DFT results

1. V_Si near the SiO₂/4H-SiC(112̄0) interface, distance to interface 1: 5.3 Å, within 4H-SiC, site coordination: 4 C: TASK (remark: one site in one model; a metastable level in HSE06; the defect moves or rebonds away from this site; the same calculation in HSE06 missed its lab check) trap energy ET − EV for the +1/0 transition, with EV of 4H-SiC 1.79 eV, trap energy ET − EV for the 0/-1 transition, with EV of 4H-SiC 0.88 eV